First-principles data

trigonal CdZn7Se8 (No. 156)
functional: DFT-HSE06
atomic volume: 23.8 Å3/atom

monoclinic BiS2 (No. 12)
functional: HSE06+D3
Bi-site bond length averaged over the 5 nearest neighbours: 2.761 Å